DFT results

[HSE06 on r2SCAN geometries] InGaZnO4 (amorphous, low density, 5.53 g/cm³), O atom (bonded to 1 In and 2 Ga; 3.61 Å from the defect) at interstitial H (charge -1; as a hydroxyl; nearest metals Ga at 2.4 Å, In at 2.8 Å, In at 2.8 Å, Ga at 2.9 Å and Zn at 2.9 Å) (remark: such values missed their lab check; a learned potential made the glass; it may ionize in a larger cell; metals trap two of the electrons, and in HSE06 such forms are almost never as stable as charge +1; includes a lasting rearrangement of the glass; the sign means little, as η is near 1): ¹⁷O quadrupolar coupling constant C_Q = -5.11 MHz
[HSE06 on r2SCAN geometries] amorphous In-Ga-Zn oxide (In:Ga:Zn = 3:1:2), O atom (bonded to 2 In and 1 Ga; 2.60 Å from the defect) at interstitial H (charge -1; as H on metal; nearest metals Zn at 1.7 Å, Ga at 1.8 Å, In at 2.6 Å, Ga at 3.2 Å and Zn at 3.2 Å) (remark: such values missed their lab check; a learned potential made the glass; usually not the lowest form at this charge): ¹⁷O quadrupolar coupling constant C_Q = 5.93 MHz
[DFT-r2SCAN] amorphous mixed oxide of indium, gallium and zinc in the atomic proportions 4:1:1, O atom (bonded to 3 In and 1 Zn at 2.11 to 2.19 Å), defect-free, melt-quenched sample 1 (remark: such values missed their lab check; a learned potential made the glass; the sign means little, as η is near 1): ¹⁷O quadrupolar coupling constant C_Q = 1.82 MHz, asymmetry parameter of the nuclear quadrupole interaction = 0.98
[LAK on r2SCAN geometries] In-Zn-O in the amorphous phase (In:Zn at. ratio 1:1), O atom (neighbours Zn at 1.91 Å (which has 4 O), Zn at 1.93 Å (3 O), In at 2.19 Å (5 O), In at 2.41 Å (6 O); 3.43 Å from the defect) at an O vacancy (charge +2; the missing O was bonded to 2 In and 1 Zn; nearest metals In at 2.0 Å, In at 2.1 Å, Zn at 2.8 Å, Zn at 3.3 Å and Zn at 3.5 Å) (remark: such values missed their lab check; a learned potential made the glass): ¹⁷O quadrupolar coupling constant C_Q = 2.62 MHz, asymmetry parameter of the nuclear quadrupole interaction = 0.34